Within transition-state theory on ωB97M-V//r2SCAN+rVV10, the reaction [CH3O3S]* + Hf(NMe2)4 → NMe2* + [CH3O3S]Hf(NMe2)3 (Hf(NMe2)4 = tetrakis(dimethylamido)hafnium) at a full inhibitor layer of methanesulfonic acid (bound by MeSO3H + NH2* → CH3SO3* + NH3; 3.4 per nm²), less one molecule per cell, on a-Si3N4 surface bearing 4.3 NH2 groups and 4.3 NH groups per nm² (at a gas pressure of 10 Pa, in a 1.16 nm² simulation cell) (remark: not checked against measurements; an unconfirmed saddle; its edge-sharing tetrahedra may be unusually reactive; one patch of a glass that a learned potential made; the slab has a lower form; with estimated vibrations) is found to have a base-10 logarithm of the unimolecular rate constant from the adsorbed state in s⁻¹ at 250 °C of -2.5.
Within transition-state theory on HSE06-D3(BJ)//r2SCAN+rVV10, the reaction FC6H4NH2 → C6H5FN* + H* (by N-H scission, opening one of the surface's Si-O bonds) on amorphous SiO2 with 4.1 OH/nm² (at a gas pressure of 10 Pa, in a 1.45 nm² simulation cell) (remark: r2SCAN+rVV10 missed its lab check on sticking probabilities; one patch of a glass that a learned potential made; the slab has a lower form; with estimated vibrations) is found to have a base-10 logarithm of the unimolecular rate constant from the adsorbed state in s⁻¹ at 250 °C of -5.6.